DFT results

Crystal	Symmetry	Case	Method	Remark	Electron work function [eV]
Sc2Pd2Sn	P4/mbm	(100) surface, 11.2 Å film	DFT-HSE06	-	3.30
V5Mo (100) surface	Cmmm	8.5 Å film	DFT-PBEsol	-	4.80
MgRh2Si (001) surface	Cmcm	10.5 Å film	r2SCAN+rVV10	-	4.05
protactinium tetrachloride (001) surface	I4_1/amd	11.2 Å film	DFT-r2SCAN	doubtful	4.96
ScZr2Fe (100) surface	Pnma	9.4 Å film	DFT-r2SCAN	-	3.42
LaIrZn	-	thin (11-20)-oriented layer, about 11 Å thick, with Co for the outermost Ir	DFT-HSE06	doubtful: this k-mesh is coarse for a metal	3.12
Zr2Mo3Ge4 (100) surface	P2_1/c	12.8 Å film	HSEsol	-	4.54
AuCu2InSn4	P-3m1	(10-10) surface, 11.3 Å film	BEEF-vdW	-	4.28
BaY3Ru	P63/mmc	(10-10) surface, 13.4 Å film	DFT-PBEsol	-	2.75
TiSn4Se10	C2/m	sheet, 1 layer	DFT (LDA)	-	5.83
CuAl3	R-3m	(11-20) surface, 7.0 Å film	DFT (LDA)	-	4.13
Au6CuIn2 (001) surface	P4_2/mnm	6.0 Å film	DFT-PBEsol	-	4.70